{"compound": "CdO6Zn5", "space_group": "Cm", "system": "neutral point defect v_Zn (site 2 of 5), 24-atom cell, from the pure elements", "method": "MACE-MPA-0 (machine-learned potential)", "defect formation energy [eV]": 4.80}
{"compound": "Cd2HgSe3", "space_group": "R3", "system": "neutral point defect v_Cd (site 2 of 2), 24-atom cell, from the pure elements", "method": "DFT (PBEsol)", "defect formation energy [eV]": 3.10}
{"compound": "Bi2ClEuO4", "space_group": "P4/mmm", "system": "neutral point defect v_Eu, 32-atom cell, from the pure elements", "method": "DFT (PBEsol)", "defect formation energy [eV]": 11.52}
{"compound": "In3Mg2MnS8", "space_group": "R-3m", "system": "neutral point defect v_Mg, 28-atom cell, from the pure elements", "method": "PET-OMat-S (machine-learned potential)", "defect formation energy [eV]": 3.20}
{"compound": "MoO3 (molybdenum trioxide)", "space_group": "Pnna", "system": "neutral point defect v_Mo, 32-atom cell, O-rich", "method": "DFT (PBEsol)", "defect formation energy [eV]": 2.88}
{"compound": "Sr2Ir2CuSi3", "space_group": "Amm2", "system": "neutral Si-on-Cu antisite, 32-atom cell, from the pure elements", "method": "MACE-MPA-0 (machine-learned potential)", "defect formation energy [eV]": -0.36}
{"compound": "CdHg6ZnSe8", "space_group": "P-42m", "system": "neutral Hg-on-Se antisite (next to 3 Hg and 1 Zn), 32-atom cell, from the pure elements", "method": "r2SCAN+SOC", "remark": "doubtful: it includes the strain energy of another functional's geometry", "defect formation energy [eV]": 1.84}
{"compound": "Hf2NbO8Ti", "space_group": "Cmmm", "system": "neutral point defect v_O (next to 2 Hf and 1 Nb), 24-atom cell, from the pure elements", "method": "DFT (PBEsol)", "defect formation energy [eV]": 6.58}
{"compound": "SSeSn2Te2", "space_group": "C2/m", "system": "neutral point defect Se_Sn (next to 2 S, 2 Se and 2 Te), 36-atom cell, from the pure elements", "method": "DFT (LDA)", "defect formation energy [eV]": 1.24}
{"compound": "TeBr4 (tellurium tetrabromide)", "space_group": "C2/c", "system": "neutral point defect He_i, 30-atom cell, Te-rich", "method": "rVV10", "remark": "doubtful: it relaxed to a cell whose proportions differ from the given one's by over 8%", "defect formation energy [eV]": 0.24}
{"compound": "CoMnPt6", "space_group": "P4/mmm", "system": "neutral point defect v_Pt (next to 4 Mn and 8 Pt), 32-atom cell, from the pure elements", "method": "DFT (r2SCAN)", "remark": "not the ground state", "defect formation energy [eV]": 1.67}
{"compound": "As2Cl9Cs3", "space_group": "P-3m1", "system": "neutral point defect v_Cs (site 2 of 2), 28-atom cell, from the pure elements", "method": "DFT (r2SCAN)", "defect formation energy [eV]": 5.01}
{"compound": "K4Cu2AsSb", "space_group": "Amm2", "system": "neutral K vacancy (site 2 of 2), 32-atom cell, from the pure elements", "method": "r2SCAN+D3(BJ)-ATM", "remark": "doubtful: it includes the strain energy of another functional's geometry", "defect formation energy [eV]": 1.70}
{"compound": "Ca2N4SnZr", "space_group": "P2/m", "system": "neutral point defect v_Ca (site 1 of 2), 32-atom cell, from the pure elements", "method": "r2SCAN+D3(BJ)-ATM", "defect formation energy [eV]": 6.37}
{"compound": "GeH2K3NO3", "space_group": "P-1", "system": "neutral point defect v_H (site 2 of 2), 40-atom cell, from the pure elements", "method": "DFT (LDA)", "remark": "doubtful: it includes the strain energy of another functional's geometry", "defect formation energy [eV]": 2.97}
{"compound": "IrOSc3", "space_group": "Cmcm", "system": "neutral point defect v_O, 30-atom cell, from the pure elements", "method": "MACE-MPA-0 (machine-learned potential)", "defect formation energy [eV]": 6.55}